DFT results

crystal & space group & functional & result \\
\hline
magnesium vanadium oxide (Mg₂V₃O₈) & No. 12 & r²SCAN+U & splitting between the top valence band and the next same-spin band 0.11 eV \\
YbCoH3 & Pm-3m & r2SCAN meta-GGA & magnetic moment per atom 0.0 μB/atom \\
tantalum niobium carbide (TaNb₅C₄) & No. 12 & r2SCAN meta-GGA & bare intraband plasma frequency ħω_p 3.25 eV; minimum unscreened plasma energy over polarizations 2.42 eV; energy of the lowest plasmon mode 22.76 eV; fraction of incident sunlight absorbed by an opaque specimen 45 %; light transmittance τv of a 10 nm layer 22 %; spectral extent of optical hyperbolicity 0.00 eV \\
RbAg2PSe2S2 & C2 & r²SCAN+rVV10 & electric field gradient Vzz at Rb -1.41 ×10²¹ V/m²; Rb quadrupolar asymmetry parameter ηQ 0.66; modulus of the rubidium nuclear quadrupole coupling e²Qq/h 4.56 MHz; highest-frequency Rb NQR line 2.44 MHz; electric field gradient Vzz at Ag -12.0 ×10²¹ V/m²; Ag quadrupolar asymmetry parameter ηQ 0.44 \\
strontium calcium zinc silicide (Sr₂Ca₂Zn₃Si₅) & No. 187 & r2SCAN meta-GGA & volume per atom 22 A^3/atom \\
SnNb(PO₄)₂ & No. 12 & r2SCAN meta-GGA & electric field gradient Vzz at P -3.29 ×10²¹ V/m²; P quadrupolar asymmetry parameter ηQ 0.54 \\
calcium yttrium manganese silicide (CaY₃Mn₄Si₄) & No. 99 & r2SCAN meta-GGA & (ρλ)_max (worst transport axis) 98.2 ×10⁻¹⁶ Ω m² \\
Cs₄V₂O₃S₄ & No. 62 & r²SCAN+rVV10 & average Bader volume of Cs 35.8 Å³; average Bader volume of V 8.8 Å³; average Bader volume of O 18.2 Å³; average Bader volume of S 34.7 Å³ \\
BaSi(PO₄)₂ & No. 166 & r2SCAN meta-GGA & density of states effective mass for electrons 0.68 m₀; CB effective density of states at 300 K 1.4e+19 per cm³; energy separation between the two lowest conduction bands 1.17 eV; hole effective mass mh* 2.5 m₀; effective hole mass for density of states calculations 8.9 m₀; VB effective density of states at 300 K 6.6e+20 per cm³ \\
chromium vanadium oxide (CrVO₃) & No. 1 & r²SCAN+U & rigidity modulus 103 GPa; Young's modulus 268 GPa; Poisson's ratio ν 0.30; mass density 5.05 g/cm³; bulk modulus B 228 GPa; universal anisotropy index (5G_V/GR + KV/KR − 6) 0.05 \\
C6H16B10 & P-1 & r²SCAN+rVV10 & me* 2.00 m₀ \\
Nb₅Si₂As & No. 140 & r2SCAN meta-GGA & σ_abs/V for a small spherical nanoparticle in water at λ = 400–700 nm 15 μm²/μm³; σ_abs/V for a small spherical nanoparticle in water at λ = 700–1350 nm 5.5 μm²/μm³ \\
C₆H₁₀O & No. 19 & r²SCAN+rVV10 & formation energy relative to the convex hull 100 meV per atom; cohesion energy 4.50 eV atom⁻¹; mass density 1.23 g/cm³ \\
C₅H₁₃ClN₂O₂ & No. 4 & r²SCAN + SOC & magnitude of the valence-band spin splitting 8 meV; spin splitting of the conduction band 0.00 meV \\
Zn₂Mn(AsO₄)₂ & No. 2 & r²SCAN+U & rigidity modulus 33.2 GPa; Young's modulus 87.8 GPa; Poisson's ratio ν 0.32; mass density 4.77 g/cm³; bulk modulus B 77.1 GPa; universal anisotropy index (5G_V/GR + KV/KR − 6) 2.2 \\
Y₂Ru₂Ga intermetallic & No. 71 & r2SCAN meta-GGA & Y 4d orbital occupancy per atom 1.9; centre of gravity of the occupied Y 4d states with respect to the Fermi energy -2.16 eV; Ru 4d orbital occupancy per atom 7.5; centre of gravity of the occupied Ru 4d states with respect to the Fermi energy -2.02 eV; Ga 4s orbital occupancy per atom 1.2; centre of gravity of the occupied Ga 4s states with respect to the Fermi energy -6.85 eV \\